{"formula": "Mo3VN4", "sg": "P-3m1", "xc": "LDA", "density of states within about 0.4 eV of the Fermi level [states/eV per atom]": 0.443}
{"formula": "CuNiO4", "sg": "Imma", "xc": "PBEsol", "formation energy [eV per atom]": -0.43}
{"formula": "Ni3In2Bi2", "sg": "C2/m", "xc": "r²SCAN", "shortest distance between two atoms [Å]": 2.596}
{"formula": "Ga2BAs3", "sg": "P3m1", "case": "(11-20) surface plane, t_film = 5.8 Å", "xc": "PBE", "ionization potential [eV]": 4.97}
{"formula": "SrSi2", "sg": "P4132", "case": "(001) surface plane, t_film = 4.9 Å", "xc": "r²SCAN", "mean distance to the nearest neighbour [Å]": 2.609, "distance between the film's outermost nuclei [Å]": 3.501, "shortest distance between two atoms [Å]": 2.322}
{"formula": "NiCuCoRh", "sg": "Pmm2", "xc": "PBE", "lattice constant a [Å]": 2.612, "lattice constant b [Å]": 4.202, "lattice constant c [Å]": 4.449, "density [g/cm³]": 9.661, "mean distance to the nearest neighbour [Å]": 2.533, "mean distance from Co to its 12 nearest neighbours [Å]": 2.584}
{"formula": "SrI2", "sg": "Pnma", "case": "(001) surface plane, t_film = 12.8 Å", "xc": "PBE0@PBE", "electron affinity [eV]": 2.86}
{"formula": "YScN2", "sg": "C2", "xc": "PBE", "mean distance from Y to its 6 nearest neighbours [Å]": 2.395}